Calculated properties

Crystal, Case, Theory, Remark, Result
polar o-HfO2 with 6.25% of the cations replaced by Ti, "(111) film, -2% biaxial strain, Hf30Ti2O64 SQS cell, single domain, axis 1 = long axis, axis 3 ∥ P (fluorite reference)", DFT (r2SCAN), not checked against measurements, stiffness coefficient C11 431 GPa; stiffness coefficient C22 428 GPa; stiffness coefficient C33 413 GPa; stiffness coefficient C23 141 GPa; stiffness coefficient C13 129 GPa; stiffness coefficient C12 172 GPa
"Si0.5Ge0.5(100)-(2×1), with one H on each dimer atom", "C atom (in C2H5Zn; bonded to 2 H, C and Zn) of reacted ZnEt2 (split into C2H5Zn (on Ge) and C2H5 (on Si)), coverage 0.82 per nm²", r²SCAN ΔSCF on r²SCAN+rVV10 geometries, "its lab check passed, but had no case like this; one random arrangement of the alloy; other products may be lower; a charge-transfer final state, so the main line may lie higher", C 1s XPS peak position on a binding-energy scale zeroed at the adsorbate-free surface's vacuum level and calibrated with one measured line 288.59 eV
a (001) superlattice of rock-salt MgO and BeO, "2 and 1 cation planes in turn, stress-free, space group Cc, pseudocubic axes a ≤ b, single domain at 0 K and fixed strain", r²SCAN+rVV10 with PBEsol's Born charges and ε∞, "not checked against measurements; the rock-salt cell is probably only metastable; functionals give different forms of the rock-salt cell; functionals give different space groups; r2SCAN+rVV10 misses the rise in permittivity seen in real (Be,Mg)O films", "out-of-plane dielectric constant between fields of ±1 MV/cm 9.52; polarization induced by 1 MV/cm (normal to the layers, in the stiffer sense) 0.75 μC/cm²; energy density stored at 1 MV/cm (normal to the layers, in the stiffer sense) 0.37 J/cm³; polarization induced by 1 MV/cm (normal to the layers, in the softer sense) 0.75 μC/cm²; energy density stored at 1 MV/cm (normal to the layers, in the softer sense) 0.39 J/cm³"
the product complex of the gas-phase reaction Hf(N(CH3)2)3Cp + Si(OH)(NH2)3 → Hf(OSi(NH2)3)(N(CH3)2)3 + CpH, singlet; second reactant: a molecular model of a silanol on nitride; surface modeled: silicon nitride, r²SCAN-D4//ωB97X-D3(BJ), not checked against measurements, "H_rel (298 K, separated reactants as zero) -44.0 kJ mol⁻¹"
gaseous NiCl2⁺, "doublet, cation of: nickel dichloride", ωB97X-D3(BJ), a ground state's spin is unsure, distance from the nickel centre to a ligand chlorine atom 2.132 Å; angle between two Ni–Cl bonds 75 deg
gas-phase reaction HfCpCl3 + cyclo[OSiH2OSiH2OSiH2] → Hf(OSiH2OSiH2OSiH2(cyclo[CHCHCHCHCH]))Cl3, second reactant: a molecular model of a siloxane ring of three Si; surface modeled: silica, ωB97M-V//ωB97X-D3(BJ), -, Eckart tunneling correction factor for the highest transition state at 100 °C 1; Eckart tunneling correction factor for the highest transition state at 200 °C 1; Eckart tunneling correction factor for the highest transition state at 300 °C 1; Eckart tunneling correction factor for the highest transition state at 400 °C 1
"dangling bond on a silicon atom with two Si and one O nearest neighbors, in the vicinity of the interface of the Si(001)/SiO2/HfO2 stack", "0.6 Å into the Si from interface 1, the upper (001) face of Si against SiO2, total charge 0, reaction: Si-H + H2O → Si-OH + H2", r²SCAN+rVV10, one path at one site in one model; the products have a lower arrangement; not checked against measurements, "Ea,rev 1.40 eV; ΔE_rxn 1.84 eV"
clean Cu(111), "reaction HfCp(NMe2)3 → C11H22HfN3* + H* (by C-H scission; HfCp(NMe2)3 = (cyclopentadienyl)tris(dimethylamido)hafnium) at a full inhibitor layer of butylamine (bound by BuNH2 → C4H10N* + ½ H2; 6.1 per nm²), less one molecule per cell,, slab cell with a surface area of 1.48 nm²", r²SCAN+rVV10, "not checked against measurements; a higher saddle may lie on the way; a surface atom is drawn up, over an unknown barrier; an unconfirmed saddle", "transition-state energy relative to the separated reactants 2.04 eV; activation barrier from the adsorbed state 2.60 eV; transition-state energy difference between the inhibited and uninhibited surfaces (inhibited − uninhibited, each at its best site) 2.68 eV"